Relaxed structures from a DFT study of RhH(CO)4 adsorbed on Rh(111) precovered with 6.0 CO per nm²

They can include metastable forms and reference structures, such as a clean host or a free molecule. Learned potentials proposed many of the starting structures, and made any amorphous part.

A slab (C10HO10Rh65), relaxed in rev-vdW-DF2 with the first 32 atoms held:
86
Lattice="10.7803 0 0 -5.3901 9.336 0 0 0 25" pbc="T T F"
Rh 0 1.556 6
Rh 2.695 1.556 6
Rh 5.39 1.556 6
Rh 8.085 1.556 6
Rh -1.347 3.89 6
Rh 1.347 3.89 6
Rh 4.043 3.89 6
Rh 6.738 3.89 6
Rh -2.695 6.224 6
Rh 0 6.224 6
Rh 2.695 6.224 6
Rh 5.39 6.224 6
Rh -4.043 8.558 6
Rh -1.348 8.558 6
Rh 1.348 8.558 6
Rh 4.043 8.558 6
Rh 1.347 0.778 8.2
Rh 4.043 0.778 8.2
Rh 6.738 0.778 8.2
Rh 9.433 0.778 8.2
Rh 0 3.112 8.2
Rh 2.695 3.112 8.2
Rh 5.39 3.112 8.2
Rh 8.085 3.112 8.2
Rh -1.347 5.446 8.2
Rh 1.347 5.446 8.2
Rh 4.043 5.446 8.2
Rh 6.738 5.446 8.2
Rh -2.695 7.78 8.2
Rh 0 7.78 8.2
Rh 2.695 7.78 8.2
Rh 5.39 7.78 8.2
Rh -0.001 0.004 10.384
Rh 2.688 0.001 10.366
Rh 5.388 0.002 10.356
Rh 8.079 0 10.357
Rh -1.341 2.339 10.361
Rh 1.339 2.334 10.361
Rh 4.044 2.344 10.372
Rh 6.737 2.338 10.367
Rh -0.015 4.685 10.368
Rh 2.697 4.666 10.362
Rh 5.386 4.666 10.396
Rh 8.076 4.666 10.396
Rh -4.041 7.005 10.362
Rh -1.358 6.999 10.389
Rh 1.354 6.999 10.364
Rh 4.047 6.998 10.371
Rh 5.383 1.553 12.535
Rh -1.325 3.888 12.518
Rh 8.082 1.548 12.573
Rh 2.692 1.558 12.575
Rh 1.34 3.887 12.58
Rh 2.695 6.209 12.593
Rh 5.4 6.226 12.592
Rh -4.042 8.563 12.592
Rh -1.329 8.561 12.587
Rh 1.312 8.558 12.571
Rh -0.013 1.57 12.671
Rh 4.045 3.86 12.725
Rh 6.764 3.859 12.694
Rh -2.711 6.209 12.672
Rh 0.013 6.232 12.675
Rh 4.036 8.555 12.676
C 2.708 0.05 13.952
C 7.99 0.063 13.981
C 4.089 6.931 13.988
C 2.607 3.869 14.116
H 5.316 1.244 14.188
C -0.018 1.673 14.517
C 7.317 3.38 14.52
C -2.999 6.343 14.49
C 0.196 6.364 14.511
Rh 5.361 2.868 14.943
O 2.744 0.06 15.142
O 7.897 0.086 15.165
O 4.064 6.857 15.172
O 8.213 3.426 15.288
O 2.475 3.87 15.294
O -3.163 6.427 15.628
O -0.007 1.716 15.666
O 0.306 6.445 15.654
C 5.183 4.28 16.227
C 5.533 1.641 16.388
O 5.129 5.001 17.109
O 5.613 0.906 17.259

A slab (C10HO10Rh65), relaxed in rev-vdW-DF2 with the first 32 atoms held:
86
Lattice="10.7803 0 0 -5.3901 9.336 0 0 0 25" pbc="T T F"
Rh 0 1.556 6
Rh 2.695 1.556 6
Rh 5.39 1.556 6
Rh 8.085 1.556 6
Rh -1.347 3.89 6
Rh 1.347 3.89 6
Rh 4.043 3.89 6
Rh 6.738 3.89 6
Rh -2.695 6.224 6
Rh 0 6.224 6
Rh 2.695 6.224 6
Rh 5.39 6.224 6
Rh -4.043 8.558 6
Rh -1.348 8.558 6
Rh 1.348 8.558 6
Rh 4.043 8.558 6
Rh 1.347 0.778 8.2
Rh 4.043 0.778 8.2
Rh 6.738 0.778 8.2
Rh 9.433 0.778 8.2
Rh 0 3.112 8.2
Rh 2.695 3.112 8.2
Rh 5.39 3.112 8.2
Rh 8.085 3.112 8.2
Rh -1.347 5.446 8.2
Rh 1.347 5.446 8.2
Rh 4.043 5.446 8.2
Rh 6.738 5.446 8.2
Rh -2.695 7.78 8.2
Rh 0 7.78 8.2
Rh 2.695 7.78 8.2
Rh 5.39 7.78 8.2
Rh 2.695 0.003 10.354
Rh 5.394 0.007 10.363
Rh 8.077 0.008 10.364
Rh 10.774 0.006 10.357
Rh 1.347 2.339 10.369
Rh 4.044 2.339 10.359
Rh 6.736 2.328 10.371
Rh 9.425 2.337 10.36
Rh 0.007 4.673 10.407
Rh 2.68 4.672 10.405
Rh 5.386 4.667 10.36
Rh 8.084 4.667 10.363
Rh -4.044 7.009 10.362
Rh -1.336 6.999 10.355
Rh 1.344 6.994 10.403
Rh 4.028 7.001 10.351
Rh -1.377 8.566 12.548
Rh 2.706 1.549 12.566
Rh -0.024 1.552 12.572
Rh -1.372 3.854 12.591
Rh 4.054 3.855 12.602
Rh 6.724 3.937 12.61
Rh -2.729 6.231 12.564
Rh 5.402 6.229 12.558
Rh 1.341 8.604 12.568
Rh 4.053 8.558 12.55
Rh 5.398 1.574 12.726
Rh 8.062 1.573 12.721
Rh 1.343 3.759 12.69
Rh -0.146 6.298 12.686
Rh 2.819 6.29 12.679
Rh -4.052 8.578 12.699
H 1.334 5.468 13.126
C 10.668 0.004 14.002
C 6.735 5.519 14.002
C -2.599 9.322 14.008
C 6.736 0.642 14.107
C 4.71 2.808 14.181
C 8.738 2.821 14.174
C -0.518 6.428 14.636
C 3.189 6.424 14.631
C 1.337 3.436 14.668
Rh 1.337 5.484 14.942
O 2.891 0.068 15.181
O 10.561 0.071 15.176
O 6.722 5.511 15.182
O 6.736 0.508 15.279
O 4.672 2.879 15.35
O 8.77 2.895 15.343
O 1.337 2.59 15.475
O -1.276 6.761 15.46
O 3.951 6.759 15.453
C 1.338 5.493 16.848
O 1.339 5.496 17.992

A slab (C10HO10Rh65), relaxed in rev-vdW-DF2 with the first 32 atoms held:
86
Lattice="10.7803 0 0 -5.3901 9.336 0 0 0 25" pbc="T T F"
Rh 0 1.556 6
Rh 2.695 1.556 6
Rh 5.39 1.556 6
Rh 8.085 1.556 6
Rh -1.347 3.89 6
Rh 1.347 3.89 6
Rh 4.043 3.89 6
Rh 6.738 3.89 6
Rh -2.695 6.224 6
Rh 0 6.224 6
Rh 2.695 6.224 6
Rh 5.39 6.224 6
Rh -4.043 8.558 6
Rh -1.348 8.558 6
Rh 1.348 8.558 6
Rh 4.043 8.558 6
Rh 1.347 0.778 8.2
Rh 4.043 0.778 8.2
Rh 6.738 0.778 8.2
Rh 9.433 0.778 8.2
Rh 0 3.112 8.2
Rh 2.695 3.112 8.2
Rh 5.39 3.112 8.2
Rh 8.085 3.112 8.2
Rh -1.347 5.446 8.2
Rh 1.347 5.446 8.2
Rh 4.043 5.446 8.2
Rh 6.738 5.446 8.2
Rh -2.695 7.78 8.2
Rh 0 7.78 8.2
Rh 2.695 7.78 8.2
Rh 5.39 7.78 8.2
Rh 5.379 4.665 10.348
Rh 2.695 0.001 10.355
Rh 5.397 0.008 10.363
Rh 8.077 0.001 10.362
Rh 10.774 0.006 10.352
Rh -1.35 2.34 10.373
Rh 1.353 2.346 10.358
Rh 4.05 2.339 10.365
Rh 6.731 2.337 10.376
Rh 0.014 4.682 10.394
Rh 2.689 4.676 10.412
Rh 8.087 4.662 10.361
Rh -1.339 7.004 10.367
Rh 1.348 6.999 10.416
Rh 4.034 6.998 10.359
Rh 6.738 6.995 10.353
Rh -0.011 1.539 12.561
Rh 2.677 1.543 12.561
Rh -1.374 3.897 12.586
Rh 4.071 3.859 12.594
Rh 6.748 3.885 12.603
Rh -2.727 6.225 12.587
Rh 5.406 6.232 12.565
Rh -4.053 8.559 12.61
Rh -1.372 8.572 12.566
Rh 1.311 8.61 12.584
Rh 4.052 8.581 12.555
Rh 8.112 1.566 12.746
Rh 1.329 3.756 12.677
Rh -0.139 6.293 12.693
Rh 2.824 6.303 12.682
Rh 5.391 1.567 12.77
H 1.352 5.458 13.124
C 2.658 0.014 13.969
C 9.589 0.655 14.038
C 8.088 3.238 14.057
C 6.705 6.316 14.091
C 6.245 0.383 14.196
C 4.766 2.884 14.198
C 1.244 3.389 14.638
C 3.15 6.547 14.625
C -0.438 6.437 14.668
Rh 1.362 5.449 14.939
O 2.709 0.037 15.149
O 9.654 0.624 15.215
O 8.093 3.335 15.234
O 6.703 6.323 15.262
O 6.305 0.291 15.363
O 4.737 2.99 15.364
O 1.174 2.552 15.452
O -1.165 6.848 15.486
O 3.827 6.997 15.464
C 1.373 5.443 16.846
O 1.375 5.44 17.991

A slab (C10HO10Rh65), relaxed in rev-vdW-DF2 with the first 32 atoms held:
86
Lattice="10.7803 0 0 -5.3901 9.336 0 0 0 25" pbc="T T F"
Rh 0 1.556 6
Rh 2.695 1.556 6
Rh 5.39 1.556 6
Rh 8.085 1.556 6
Rh -1.347 3.89 6
Rh 1.347 3.89 6
Rh 4.043 3.89 6
Rh 6.738 3.89 6
Rh -2.695 6.224 6
Rh 0 6.224 6
Rh 2.695 6.224 6
Rh 5.39 6.224 6
Rh -4.043 8.558 6
Rh -1.348 8.558 6
Rh 1.348 8.558 6
Rh 4.043 8.558 6
Rh 1.347 0.778 8.2
Rh 4.043 0.778 8.2
Rh 6.738 0.778 8.2
Rh 9.433 0.778 8.2
Rh 0 3.112 8.2
Rh 2.695 3.112 8.2
Rh 5.39 3.112 8.2
Rh 8.085 3.112 8.2
Rh -1.347 5.446 8.2
Rh 1.347 5.446 8.2
Rh 4.043 5.446 8.2
Rh 6.738 5.446 8.2
Rh -2.695 7.78 8.2
Rh 0 7.78 8.2
Rh 2.695 7.78 8.2
Rh 5.39 7.78 8.2
Rh -0.012 4.674 10.345
Rh 0.001 0.011 10.393
Rh 2.69 0.005 10.362
Rh 5.388 0.002 10.376
Rh 8.082 0.007 10.353
Rh -1.346 2.33 10.363
Rh 1.353 2.321 10.357
Rh 4.04 2.339 10.372
Rh 6.738 2.331 10.369
Rh 2.694 4.674 10.36
Rh 5.39 4.669 10.396
Rh 8.072 4.665 10.393
Rh -4.04 7.001 10.385
Rh -1.357 7.007 10.378
Rh 1.346 7.001 10.359
Rh 4.059 7.001 10.366
Rh 5.367 1.59 12.532
Rh -1.324 3.91 12.507
Rh 2.691 1.547 12.583
Rh 8.083 1.537 12.565
Rh 1.327 3.89 12.558
Rh -0.008 6.242 12.59
Rh 2.692 6.202 12.578
Rh 5.388 6.25 12.599
Rh 1.347 8.55 12.642
Rh -1.338 8.563 12.648
Rh -0.004 1.621 12.678
Rh 4.046 3.897 12.667
Rh 6.77 3.86 12.703
Rh -2.69 6.186 12.685
Rh -4.048 8.558 12.655
Rh 4.033 8.551 12.652
C 8.077 0 14.039
C 2.709 0.05 14.031
C 2.61 4.683 13.961
C 0.099 7.722 14.065
C 5.33 7.81 14.071
H 5.318 1.328 14.202
C 0.07 1.894 14.508
C 7.252 3.383 14.545
C -2.67 6.253 14.529
Rh 5.264 2.954 14.909
O 2.46 4.71 15.144
O 2.729 0.15 15.212
O 8.063 0.132 15.214
O 0.077 7.658 15.244
O 5.344 7.741 15.25
O 8.129 3.352 15.331
O 0.134 2.031 15.648
O -2.672 6.315 15.677
C 5.062 4.471 16.062
C 5.368 1.795 16.423
O 5.007 5.302 16.842
O 5.425 1.1 17.328

A slab (C10HO10Rh65), relaxed in rev-vdW-DF2 with the first 32 atoms held:
86
Lattice="10.7803 0 0 -5.3901 9.336 0 0 0 25" pbc="T T F"
Rh 0 1.556 6
Rh 2.695 1.556 6
Rh 5.39 1.556 6
Rh 8.085 1.556 6
Rh -1.347 3.89 6
Rh 1.347 3.89 6
Rh 4.043 3.89 6
Rh 6.738 3.89 6
Rh -2.695 6.224 6
Rh 0 6.224 6
Rh 2.695 6.224 6
Rh 5.39 6.224 6
Rh -4.043 8.558 6
Rh -1.348 8.558 6
Rh 1.348 8.558 6
Rh 4.043 8.558 6
Rh 1.347 0.778 8.2
Rh 4.043 0.778 8.2
Rh 6.738 0.778 8.2
Rh 9.433 0.778 8.2
Rh 0 3.112 8.2
Rh 2.695 3.112 8.2
Rh 5.39 3.112 8.2
Rh 8.085 3.112 8.2
Rh -1.347 5.446 8.2
Rh 1.347 5.446 8.2
Rh 4.043 5.446 8.2
Rh 6.738 5.446 8.2
Rh -2.695 7.78 8.2
Rh 0 7.78 8.2
Rh 2.695 7.78 8.2
Rh 5.39 7.78 8.2
Rh 2.689 4.675 10.338
Rh 2.694 0.003 10.36
Rh 8.081 0.005 10.404
Rh 1.349 2.334 10.377
Rh 4.037 2.334 10.374
Rh 6.74 2.334 10.377
Rh 9.424 2.337 10.38
Rh -2.698 4.671 10.363
Rh 0.001 4.665 10.365
Rh 5.384 4.666 10.364
Rh -1.354 6.995 10.36
Rh 1.345 7.013 10.388
Rh 4.042 7.014 10.388
Rh 6.734 6.999 10.36
Rh 0.006 9.329 10.364
Rh 5.377 9.33 10.362
Rh -4.018 8.574 12.502
Rh -1.389 8.573 12.504
Rh -0.002 1.571 12.573
Rh 5.38 1.571 12.585
Rh -1.344 3.873 12.609
Rh 1.347 3.9 12.639
Rh 4.03 3.901 12.632
Rh 6.719 3.87 12.591
Rh -0.067 6.247 12.571
Rh 2.689 6.179 12.552
Rh 5.439 6.241 12.586
Rh 2.693 1.503 12.694
Rh 8.077 1.589 12.688
Rh 1.237 8.549 12.689
Rh 4.14 8.549 12.696
Rh -2.705 6.199 12.753
H 2.69 7.656 13.526
C 0.141 3.039 14.039
C 5.26 3.069 14.035
C 2.691 4.75 14.058
C -1.26 5.904 14.158
C 6.644 6.027 14.181
C 2.705 1.333 14.535
C 8.074 1.818 14.673
C 0.655 8.852 14.656
C 4.712 8.897 14.657
Rh 2.681 9.128 14.879
O 0.091 2.994 15.216
O 5.308 3.042 15.213
O 2.693 4.807 15.236
O -1.15 5.809 15.321
O 6.535 5.951 15.344
O -5.079 8.837 15.283
O -0.335 8.757 15.277
O 8.081 2.674 15.471
O 2.719 1.263 15.681
C 2.683 9.022 16.783
O 2.687 8.972 17.926

A slab (C10HO10Rh65), relaxed in rev-vdW-DF2 with the first 32 atoms held:
86
Lattice="10.7803 0 0 -5.3901 9.336 0 0 0 25" pbc="T T F"
Rh 0 1.556 6
Rh 2.695 1.556 6
Rh 5.39 1.556 6
Rh 8.085 1.556 6
Rh -1.347 3.89 6
Rh 1.347 3.89 6
Rh 4.043 3.89 6
Rh 6.738 3.89 6
Rh -2.695 6.224 6
Rh 0 6.224 6
Rh 2.695 6.224 6
Rh 5.39 6.224 6
Rh -4.043 8.558 6
Rh -1.348 8.558 6
Rh 1.348 8.558 6
Rh 4.043 8.558 6
Rh 1.347 0.778 8.2
Rh 4.043 0.778 8.2
Rh 6.738 0.778 8.2
Rh 9.433 0.778 8.2
Rh 0 3.112 8.2
Rh 2.695 3.112 8.2
Rh 5.39 3.112 8.2
Rh 8.085 3.112 8.2
Rh -1.347 5.446 8.2
Rh 1.347 5.446 8.2
Rh 4.043 5.446 8.2
Rh 6.738 5.446 8.2
Rh -2.695 7.78 8.2
Rh 0 7.78 8.2
Rh 2.695 7.78 8.2
Rh 5.39 7.78 8.2
Rh 5.388 0 10.362
Rh 10.775 0.006 10.365
Rh 1.343 2.341 10.37
Rh 4.039 2.345 10.377
Rh 6.738 2.332 10.353
Rh 9.427 2.337 10.363
Rh -2.694 4.674 10.369
Rh 0.007 4.667 10.401
Rh 2.683 4.673 10.386
Rh 5.385 4.666 10.37
Rh -1.357 6.999 10.364
Rh 1.335 7.002 10.354
Rh 4.039 7.019 10.368
Rh 6.732 7 10.365
Rh -2.694 9.334 10.364
Rh 2.69 9.322 10.393
Rh -0.006 1.559 12.503
Rh 6.711 3.874 12.507
Rh 2.689 6.303 12.545
Rh 5.419 1.543 12.604
Rh 2.695 1.556 12.578
Rh 8.1 1.586 12.605
Rh -0.042 6.211 12.625
Rh 5.406 6.225 12.595
Rh -4.055 8.575 12.607
Rh -1.382 8.572 12.571
Rh 1.318 3.793 12.744
Rh 4.134 3.824 12.718
Rh -1.36 3.885 12.723
Rh -2.709 6.206 12.741
Rh 1.321 8.568 12.688
Rh 4.081 8.577 12.681
H 2.742 4.774 13.298
C 2.695 0.012 13.971
C 1.353 6.982 13.978
C -1.297 5.539 14.143
C 6.161 0.494 14.165
C 8.615 2.714 14.181
C 6.65 6.307 14.174
C 4.176 8.69 14.526
C 1.326 3.376 14.706
C 4.37 3.691 14.745
Rh 2.756 4.796 15.1
O 2.715 0.027 15.156
O 1.468 6.786 15.17
O 6.142 0.53 15.334
O 8.524 2.682 15.347
O -1.246 5.54 15.32
O 6.544 6.338 15.342
O 0.791 2.635 15.443
O 5.229 3.256 15.421
O 4.222 8.752 15.673
C 2.834 4.59 16.988
O 2.894 4.416 18.116
